Calculated properties

the gas-phase dissociative electron attachment e⁻ + Hf(vinyl)(OMe)3 → Hf(vinyl)(OMe)2 + OCH3⁻ was studied in PBE0-D3(BJ)//ωB97X-D3(BJ) (remark: not checked against measurements), where its minimum energy thermochemically required for the reaction at 0 K equals 3.68 eV.

Within PBE0-D3(BJ)//ωB97X-D3(BJ), the gas-phase dissociative electron attachment e⁻ + MoOCl(OtBu) → MoCl(OtBu) + O⁻ (remark: not checked against measurements) is found to have a minimum energy thermochemically required for the reaction at 0 K of 5.16 eV.

the gas-phase DEA reaction MoO2Cl(OH) + e⁻ → MoO2(OH) + Cl⁻ was studied in PBE0-D3(BJ)//ωB97X-D3(BJ) (remark: not checked against measurements), where its minimum energy thermochemically required for the reaction at 0 K equals 0.75 eV.

Within PBE0-D3(BJ)//ωB97X-D3(BJ), the gas-phase dissociative ionization e⁻ + SnH3(OSiMe3) → SnH2(OSiMe3) + H⁺ + 2 e⁻ (remark: not checked against measurements) is found to have a minimum energy thermochemically required for the reaction at 0 K of 16.66 eV.